Computed values

Crystal	Space group	Case	Method	Result
cubic AlN	No. 216	+1% (111) biaxial strain	WC	hole effective mass m$_{h}$* harmonically averaged over directions 0.637 m₀
Nb2 O6 Pb1 Sr1	No. 123	-	r2SCAN meta-GGA	K$_{0}$ 192 GPa